Calculated properties

When Sn substituting for P in SrIn2P2 in R-3m (1 in 14) is calculated with DFT-HSE06 (remark: doubtful: it includes the strain energy of another functional's geometry), the substitution energy is 1.91 eV.